Computed values

DFT-r2SCAN gives a neutral Ir-on-Cr antisite in Ti2CrIr in P4/mmm (32-atom cell) (remark: doubtful: the cells may be in different spin or electronic states, so their differences needn't come from the stated change) a near-Fermi-level density of states (DOS, window half-width ≈ 0.4 eV) of 0.514 states/eV per atom and a M_tot per cell of 4.565 Bohr magnetons.
r2SCAN+D3(BJ)-ATM predicts that a neutral As-on-C antisite defect (next to 6 Zr) in NbZrCAs in P-3m1, No. 164 (32-atom cell, from the pure elements) has a ΔEf of 1.68 eV.
BEEF-vdW predicts that a neutral Pt-on-Y antisite defect in Pt2YCa in P4/mmm, No. 123 (32-atom cell) has a near-Fermi-level density of states (DOS, window half-width ≈ 0.4 eV) of 0.391 states/eV per atom.
r2SCAN+D3(BJ) predicts that a 2D slab of delta-gallium selenide (3 layers) has a cleaving energy of 0.26 J/m^2.
DFT-HSE06 gives a (100) slab of Zn3Cd2S5 in C2, No. 5 (17.6 Å film) a CBM depth below vacuum of 4.18 eV.
PET-OMAD-S (machine-learned potential) gives GaAlPSb in Pm, No. 6 a formation energy of -0.24 eV per atom.
r2SCAN+SOC predicts that a neutral Pd-on-Ta antisite in Ta3Pd in Pm-3n (32-atom cell) has a near-Fermi-level density of states (DOS, window half-width ≈ 0.4 eV) of 0.857 states/eV per atom.
r2SCAN+rVV10 predicts that a (100) slab of MgTiO3 (magnesium titanate) in P-1, No. 2 (20.1 Å film) has a CBM depth below vacuum of 1.87 eV.
MACE-MPA-0 (machine-learned potential) predicts that Cd substituting for Pd in PdAu7 in Fm-3m (1 in 4) has a ΔE_sub of -0.19 eV.
DFT-PBEsol gives an Ag substitutional on Rh (next to 12 Rh) in Rh5Ru7 in P-6m2, No. 187 (20% Ag) an a-axis length of 2.697 angstrom, a lattice constant c of 25.97 angstrom, an avg. dopant–NN distance (12 neighbors) of 2.772 angstrom and a change in cell volume per atom of 1.785 %.
DFT-HSE06 predicts that a neutral Ba-on-Mg antisite defect (14-fold site) in Mg4SrBa3 in P4/mmm, No. 123 (32-atom cell, from the pure elements) (remark: doubtful: it includes the strain energy of another functional's geometry) has a ΔEf of 0.72 eV.
DFT (LDA) predicts that a neutral Ge-site vacancy (site 2 of 3) in SiGe in P-6m2, No. 187 (36-atom cell) (remark: doubtful: the moment doesn't fit the electron count, so bands are partly filled on this k-mesh) has a M_tot per cell of 0.632 Bohr magnetons and a maximum local spin moment of 0.233 Bohr magnetons.
DFT-HSE06 gives a (11-20) slab of LuKO2 in P6_3/mmc, No. 194 (6.7 Å film) a calculated band-gap energy of 3.10 eV.
DFT-PBEsol predicts that a (100) slab of Ag2Ca3 in P4/mbm, No. 127 (16.0 Å film) has an E_surf of 0.72 J/m^2.
DFT (LDA) predicts that a neutral Ga-site vacancy in GaLa3O in P4/mmm, No. 123 (25-atom cell, from the pure elements) (remark: doubtful: it includes the strain energy of another functional's geometry) has a ΔEf of 1.37 eV.
DFT (LDA) predicts that an I substitutional on Te in AgBiTe2 (silver bismuth telluride) in R-3m, No. 166 (1 in 14) (remark: doubtful) has a near-Fermi-level density of states (DOS, window half-width ≈ 0.4 eV) of 0.234 states/eV per atom.
HISS+SOC predicts that a (100) slab of Mg2SrO3 in Immm, No. 71 (5.0 Å film) (remark: doubtful: it includes the strain energy of another functional's geometry) has an E_surf of 1.68 J/m^2.
BEEF-vdW predicts that neutral interstitial H in NiRh in I4_1/amd, No. 141 (36-atom cell, Rh-rich) (remark: doubtful: it includes the strain energy of another functional's geometry) has a ΔEf of 0.55 eV.
DFT-r2SCAN gives Li3NaO4 in Cm, No. 8 a ρ of 2.222 g/cm^3, an average nearest-neighbour interatomic distance of 1.751 angstrom, an a-axis length of 7.876 angstrom, a b-axis length of 3.623 angstrom, a lattice constant c of 5.965 angstrom and a lattice parameter β (conventional cell) of 108.8 °.
DFT-r2SCAN predicts that a neutral Mg-on-Zr antisite defect (site 5 of 5) in Zr12HfMg3 in P4/mmm, No. 123 (32-atom cell) has an avg. 1NN radial relaxation around the defect (+ outward, − inward) of -0.004 angstrom and a largest displacement of a host atom of 0.063 angstrom.
r2SCAN+D3(BJ) gives a neutral Pd-site vacancy in PdIrSi in F-43m, No. 216 (48-atom cell, from the pure elements) a ΔEf of 2.24 eV.
DFT-r2SCAN gives a neutral C vacancy (site 1 of 3) in Nb5WC3N3 in P3m1 (48-atom cell) an avg. 1NN radial relaxation around the defect (+ outward, − inward) of 0.043 angstrom and a largest displacement of a host atom of 0.047 angstrom.
PBEsol+SOC gives a Ti substitutional on Zn in ZnTe (zinc telluride) in P6_422, No. 181 (1 in 12) (remark: doubtful: the moment doesn't fit the electron count, so bands are partly filled on this k-mesh) a M_tot per cell of 1.886 Bohr magnetons, a maximum local spin moment of 1.358 Bohr magnetons and a largest orbital moment magnitude on any atom of 0.051 Bohr magnetons.
HISS gives a sheet of VPt2S4Te2 in C2/m (2 layers) a net magnetic moment μ of 0.17 μB per atom.